1. wurtzite GaN (No. 186), complex of a lithium-on-gallium substitution and a silicon-on-gallium substitution, lowest-energy configuration for each charge state: r²SCAN (remark: not checked against measurements) relaxation volume (charge state +1, electron reservoir at the VBM) -3.9 Å3, ΔV_rel (q = +1, E_F = E_C) 1.8 Å3, slope of defect formation energy vs. (001) biaxial tensile strain, charge state +1, Fermi level at VBM 12 meV/%, strain derivative of the defect formation energy for uniaxial stress along [100] (tensile strain positive), charge state +1, E_F at the VBM, minimum over defect orientations -30 meV/%, maximum strain derivative of the defect formation energy over orientations, uniaxial tension along [100], charge state +1, Fermi level at the VBM 39 meV/%
2. gas-phase ligand exchange Sc(Me-amd)Cp2 + SiH3N(CH3)2 → Sc(N(CH3)2)Cp2 + SiH3N(C(CH3)(NCH3))(CH3), Me-amd: N,N'-dimethylacetamidinate: transition-state theory with Eckart tunneling on PW6B95-D3(BJ)//ωB97X-D3(BJ) (remark: not checked against measurements) log10 of the high-pressure-limit rate constant (cm³ molecule⁻¹ s⁻¹) at 100 °C -26.2, log10 of the high-pressure-limit rate constant (cm³ molecule⁻¹ s⁻¹) at 200 °C -24.2, log10 of the high-pressure-limit rate constant (cm³ molecule⁻¹ s⁻¹) at 300 °C -23.0, log10 of the high-pressure-limit rate constant (cm³ molecule⁻¹ s⁻¹) at 400 °C -22.1
3. N2* ⟶ 2 N* on Mo5Si3(110) with Si termination: harmonic transition-state theory on r²SCAN+rVV10//rev-vdW-DF2 (remark: the same calculation in rev-vdW-DF2 missed its lab check on barriers) log10 k_fwd (s⁻¹) at 200 °C -1.5, log10 k_fwd (s⁻¹) at 300 °C 0.9, log10 k_fwd (s⁻¹) at 400 °C 2.6, log10 of the reverse rate coefficient in s⁻¹ per surface site at 300 °C, for unit coverages of the reacting species -12.2, log10 of the fraction of gas-phase collisions with the surface that lead to reaction at 300 °C -10.6
4. a-InZnO (In:Zn = 1:2), O atom (bonded to 5 Zn at 2.05 to 2.36 Å), pristine, quenched model 3: r²SCAN with semicore states (remark: such values missed their lab check; a learned potential made the glass) ¹⁷O quadrupole coupling C_Q (eQV_zz/h) -2.73 MHz
5. SiO2/4H-SiC (polar faces), C atom (bonded to 2 H at 1.08 to 1.09 Å and 2 Si at 1.95 to 1.98 Å; bonded to the added H; 0.7 Å into the amorphous SiO2 from the interface at the Si face (0001) of 4H-SiC) at interstitial H (charge 0; spin moment 1 μB; 1.2 Å into the amorphous SiO2 from the interface at the Si face (0001) of 4H-SiC) in a stack: HSE06 ΔSCF (remark: atoms' shifts narrowly missed their lab check; one small model of the interface; the mean of any spin-split line; includes this model's interface dipole) C 1s core-level shift relative to the mean binding energy inside defect-free 4H-SiC 0.23 eV
6. amorphous In-Ga-Zn oxide (In:Ga:Zn = 2:3:1), O atom (bonded to 3 In and 1 Zn at 1.96 to 2.20 Å), defect-free, quenched sample 7: r²SCAN with semicore states (remark: such values missed their lab check; a learned potential made the glass) ¹⁷O quadrupole coupling C_Q (eQV_zz/h) -2.44 MHz
7. Ru(0001), with a quarter layer of O in hcp hollows (2×2), band of the skeletal bend at N bonded to two C and two Ru (mixed with the Hf-N stretch of N bonded to two C and Hf; motion of the slab's own bonds; the lower in wavenumber of 2 such; one mode per cell) at the reacting site after the step Hf(NMe2)4 → Hf(NMe2)3* + NMe2*, 1.0 nm² cell: r²SCAN+rVV10 (remark: not checked against measurements; the product may have lower forms) absolute IR intensity A per cell (E-field perpendicular to the surface) 2.9 km/mol
8. the aqueous cleavage of the Si-O bond of Si(OH)3-OSi(OH)2F (a cluster model of SiO2) by water (helped by H3PO4), 3 further explicit waters, etchant at 1 mol/L, an alternative to the lowest path found, associative path: ωB97M-V/SMD//B3LYP-D4 (remark: this method missed its lab check) ΔG‡ at 25 °C (maximum rise in G from the reactants or any prior minimum) 73.0 kJ mol⁻¹